First-principles data

Crystal & Functional & Remark & E_a along the proposed path (from the adsorbed reactant) [eV] \\
\hline
bromine transfer from adsorbed SiBrI3 to the Si-terminated TiSi(210) surface (b < c < a setting) to form adsorbed SiI3 & RPBE//rev-vdW-DF2 & an adsorbate has partly split; it probably has a faster way to split; no saddle was found on the path & 0.22 \\